We ran HSE06 on Sr2UZnO6 [Fm-3m] and found that its calculated smallest direct gap is 3.596 eV. We ran rVV10 on orthorhombic ZrFeH (zirconium iron hydride) [No. 51] (remark: without LO-TO splitting) and found that its highest zone-center phonon is 1352 cm-1. We ran PBEsol on CrVF6 [R-3] and found that its density is 3.784 g/cm³, its mean distance to the nearest neighbour is 1.918 Å, its lattice constant a is 4.966 Å, its lattice constant c is 13.37 Å and its mean distance from the V site to its 6 nearest neighbours is 1.922 Å. When K2NiF4-type Sr$_2$SnO$_4$ [No. 139] is calculated with MACE-MPA-0+D3(BJ) (machine-learned potential), the formation energy is -2.66 eV/atom. We ran rMS-RPBEl on monoclinic Ta-Ti-Al compound TaTi$_3$Al$_8$ [No. 8] (remark: doubtful: it includes the strain energy of another functional's geometry) and found that its formation energy is -0.38 eV/atom. We ran CHGNet 0.3.0 (machine-learned potential) on tetragonal Fe-Ga-Tl compound Fe$_6$GaTl [No. 123] (biaxially strained by -0.75% in the (001) plane) (remark: doubtful: it relaxed to a cell whose proportions differ from the given one's by over 8%) and found that its energy relative to the unstrained cell is 0.225 meV/atom and its mean in-plane stress, positive in tension is -0.361 GPa. When rhombohedral NiTiO$_3$ (nickel titanium oxide) [No. 146] is calculated with rigid-ion Morse (force field), the shear modulus (Hill average) is 72.80 GPa, the Young's modulus (Hill average) is 191.5 GPa, the energy relative to the R32 order with 88% unlike pairs is 53.04 meV/atom, the Poisson's ratio (Hill average) is 0.315, the longitudinal speed of sound in a polycrystal is 7.402 km/s and the transverse speed of sound in a polycrystal is 3.846 km/s. We ran LDA on triclinic C$_5$H$_9$NO$_6$S [No. 2] (ε = +3% along [001], all other strain components zero) (remark: doubtful) and found that its hole mass (harmonic mean over directions) is 6.734 m_e. When monoclinic BaSiSe$_3$ [No. 12] is calculated with PBEsol+D3(BJ), the calculated band gap is 2.16 eV. When trigonal TiW$_2$S$_2$Se$_4$ [No. 156] is calculated with LDA, the reflectance at 589 nm is 38.42 %, the refractive index at 589 nm is 4.119, the extinction coefficient at 589 nm is 0.743, the refractive index at 193 nm is 1.579 and the extinction coefficient at 193 nm is 2.072. When tetragonal Co-Cu compound Co$_8$Cu [No. 139] is calculated with PBEsol, the elastic constant C13 is 188.0 GPa, the elastic constant C33 is 313.2 GPa, the elastic constant C44 is 159.5 GPa, the largest spin moment on one atom is 1.633 μB, the Poisson's ratio (Hill average) is 0.300 and the longitudinal speed of sound in a polycrystal is 6.300 km/s. When monoclinic CaGa$_4$O$_7$ (calcium gallium oxide) [No. 15] (+1.6% [100] uniaxial strain) is calculated with HSE06, the calculated smallest direct gap is 4.450 eV. We ran HSE06 on monoclinic Pd-Au-In-Sn compound Pd$_3$AuIn$_5$Sn$_3$ [No. 8] and found that its formation energy is -0.45 eV/atom. We ran PBEsol on Ni2Se3 [R-3] and found that its density is 7.099 g/cm³, its mean distance to the nearest neighbour is 2.381 Å, its lattice constant a is 6.196 Å, its lattice constant c is 14.96 Å and its mean distance from the Ni site to its 6 nearest neighbours is 2.410 Å. When V7Ru [Im-3m] is calculated with HSE06, the density of states within about 0.2 eV of the Fermi level is 1.117 states/eV per atom. We ran HSE06 on cubic Ba$_3$WO$_6$ (barium tungsten oxide) [No. 225] (external pressure of 15 GPa) and found that its calculated band gap is 4.00 eV.